Calculated properties

crystal; symmetry; functional; average interband ε₂ between 800 and 2500 nm
CaAgSi2; Pnma; DFT (r2SCAN); 18
HfTi2Mo; Immm; DFT (r2SCAN); 40
Ti2VNi9; P4/mmm; DFT (r2SCAN); 36
Mg2Co; I4/mcm; DFT (r2SCAN); 27
Ba2CaSn6; P-3m1; DFT (r2SCAN); 27
Sc2Pd4GaAl; P4/mmm; DFT (r2SCAN); 23
PtSn2; Pnnm; DFT (r2SCAN); 24
Sr2AgBi2; C2/m; r2SCAN+rVV10; 17